Calculated properties

| Compound | Space group | Functional | Remark | Maximum zone-center phonon frequency (no LO-TO splitting) [cm-1] |
|---|---|---|---|---|
| tetragonal SnSrO₃ | I4/mcm, no. 140 | r²SCAN | without LO-TO splitting | 772 |
| LuSBr | Pmmn | r2SCAN+rVV10 | without LO-TO splitting | 328 |
| AgAsSe2 | R-3m | HSE | without LO-TO splitting | 210 |
| monoclinic ordered Cs₀.₅Rb₀.₅O | C2/c, no. 15 | r²SCAN | without LO-TO splitting | 823 |
| tetragonal CdAg₂I₄ | I4̄2m, no. 121 | r2SCAN+rVV10 | without LO-TO splitting | 145 |
| orthorhombic AuLiSe | Fddd, no. 70 | r2SCAN+rVV10 | without LO-TO splitting | 343 |
| tetragonal LaLiO₂ | P4/nmm, no. 129 | r2SCAN+rVV10 | without LO-TO splitting | 617 |
| triclinic KC₄N₃ | P1̄, no. 2 | r²SCAN | without LO-TO splitting | 2287 |
| MoO2F2 | Cc | r²SCAN | without LO-TO splitting | 1034 |
| monoclinic ThAu₂Tl₂Te₄ | C2/m, no. 12 | r2SCAN+rVV10 | without LO-TO splitting | 146 |
| tetragonal LaLiSe₂ | I4₁/amd, no. 141 | r2SCAN+rVV10 | without LO-TO splitting | 170 |
| LiSbO3 | R3c | r²SCAN | without LO-TO splitting | 794 |
| HgTiO3 | C2/m | r2SCAN+D4 | without LO-TO splitting | 757 |
| Sr2PbSe3 | P-3m1 | r2SCAN+rVV10 | without LO-TO splitting | 185 |
| KNa2Li(SO4)2 | C2/c | r²SCAN | without LO-TO splitting | 1213 |
| hexagonal AlScO₃ | P6₃/mmc, no. 194 | r²SCAN | without LO-TO splitting | 800 |
| orthorhombic Ca₂Ge | - | r²SCAN | without LO-TO splitting | 231 |
| trigonal AlLuF₆ | P312, no. 149 | r²SCAN | without LO-TO splitting | 616 |
| triclinic MgCl₂O₄ | P1̄, no. 2 | r2SCAN+rVV10 | without LO-TO splitting | 885 |
| cubic Fr₂GeF₆ | Fm3̄m, no. 225 | HSE | without LO-TO splitting | 602 |
| rhombohedral LuNaO₂ | R3̄m, no. 166 | r²SCAN | without LO-TO splitting | 510 |
| orthorhombic AgBaBr₃ | Cmcm, no. 63 | r2SCAN+rVV10 | without LO-TO splitting | 169 |
| tetragonal Li₂CsBAs₂ | I4/mmm, no. 139 | r2SCAN+rVV10 | without LO-TO splitting | 998 |
| tetragonal RaB₂C₂ | I4/mcm, no. 140 | r²SCAN | without LO-TO splitting | 1207 |
| hexagonal SrGeO₃ | P6₃/mmc, no. 194 | r²SCAN | without LO-TO splitting | 826 |
| monoclinic AlBeNaN₂ | P2/m, no. 10 | r²SCAN | without LO-TO splitting | 849 |
| triclinic AlKSi₂O₆ | P1, no. 1 | r²SCAN | without LO-TO splitting | 1140 |
| hexagonal SbAs | P6₃mc, no. 186 | HSE06+D3 | without LO-TO splitting | 265 |
| cubic AlNaO₂ | Fd3̄m, no. 227 | r²SCAN | without LO-TO splitting | 996 |
| trigonal BaBF₅ | P3, no. 143 | r2SCAN+rVV10 | without LO-TO splitting | 1085 |
| tetragonal ScSr₂AsS₂ | I4/mmm, no. 139 | r²SCAN | without LO-TO splitting | 245 |
| Rb2PbF6 | P63mc | r²SCAN | without LO-TO splitting | 510 |